Calculated properties

non-crystalline HfO2 layer over a non-crystalline InGa3Zn2O8 underlayer, O vacancy with added F (charge +1; 0.8 Å into the amorphous InGa3Zn2O8 from the interface; nearest its centre are F at 0.0 Å, Ga at 1.9 Å and Zn at 2.0 Å) in a stack | PBEsol on HSE06 geometries (remark: atoms' shifts narrowly missed their lab check; one small model of the interface; includes a wider rearrangement of the stack) | initial-state In 3d binding-energy shift caused by the defect (one atom 3.7 Å from the defect's centre): 0.13 eV | initial-state O 1s binding-energy shift caused by the defect (one atom 3.7 Å from the defect's centre): 0.15 eV | initial-state O 1s binding-energy shift caused by the defect (one atom 3.8 Å from the defect's centre): 0.17 eV | initial-state In 3d binding-energy shift caused by the defect (one atom 3.9 Å from the defect's centre): 0.17 eV
Al2O3/In0.5Ga0.5As(001) with the substrate ending in a cation plane, As vacancy (charge +1; 1.9 Å into the In0.5Ga0.5As from the interface; nearest its centre are In at 2.3 Å, Ga at 2.6 Å and In at 3.1 Å) in a stack | PBEsol on HSE06 geometries (remark: atoms' shifts narrowly missed their lab check; one small model of the interface; the alloy is an ordered stand-in) | initial-state In 3d binding-energy shift caused by the defect (one atom 2.3 Å from the defect's centre): -0.08 eV | initial-state Ga 2p binding-energy shift caused by the defect (one atom 2.6 Å from the defect's centre): -0.66 eV | initial-state In 3d binding-energy shift caused by the defect (one atom 3.1 Å from the defect's centre): 0.49 eV | initial-state O 1s binding-energy shift caused by the defect (one atom 3.2 Å from the defect's centre): -0.06 eV | initial-state Ga 2p binding-energy shift caused by the defect (one atom 3.2 Å from the defect's centre): 0.46 eV | initial-state O 1s binding-energy shift caused by the defect (one atom 3.4 Å from the defect's centre): -1.34 eV
non-crystalline Al2O3 layer over a non-crystalline InGaZn4O7 underlayer, Si on Zn's site with added H (charge +1; 2.6 Å into the amorphous InGaZn4O7 from the interface; nearest its centre are O at 1.1 Å, H at 1.3 Å and Si at 1.3 Å) in a stack | PBEsol on HSE06 geometries (remark: atoms' shifts narrowly missed their lab check; one small model of the interface; includes a wider rearrangement of the stack) | initial-state In 3d binding-energy shift caused by the defect (one atom 3.0 Å from the defect's centre): 0.10 eV | initial-state Zn 2p binding-energy shift caused by the defect (one atom 3.2 Å from the defect's centre): 0.39 eV | initial-state O 1s binding-energy shift caused by the defect (one atom 3.3 Å from the defect's centre): 0.65 eV | initial-state Zn 2p binding-energy shift caused by the defect (one atom 3.4 Å from the defect's centre): 0.25 eV | initial-state Zn 2p binding-energy shift caused by the defect (one atom 3.5 Å from the defect's centre): 0.48 eV | initial-state O 1s binding-energy shift caused by the defect (one atom 3.6 Å from the defect's centre): -0.08 eV
amorphous Al2O3 on amorphous In3GaZn2O8, O vacancy with added 2 F (charge 0; 6.6 Å into the amorphous In3GaZn2O8 from the interface; nearest its centre are In at 1.2 Å, F at 1.4 Å and O at 2.1 Å) in a stack | PBEsol on HSE06 geometries (remark: atoms' shifts narrowly missed their lab check; one small model of the interface; includes a wider rearrangement of the stack) | initial-state In 3d binding-energy shift caused by the defect (one atom 1.2 Å from the defect's centre): -0.02 eV | initial-state O 1s binding-energy shift caused by the defect (one atom 2.1 Å from the defect's centre): 0.25 eV | initial-state O 1s binding-energy shift caused by the defect (one atom 2.4 Å from the defect's centre, the lower in value of 2 sorts there): -0.46 eV | initial-state O 1s binding-energy shift caused by the defect (one atom 2.4 Å from the defect's centre, the higher in value of 2 sorts there): 0.11 eV | initial-state In 3d binding-energy shift caused by the defect (one atom 2.6 Å from the defect's centre): 0.17 eV | initial-state O 1s binding-energy shift caused by the defect (one atom 2.8 Å from the defect's centre): 0.15 eV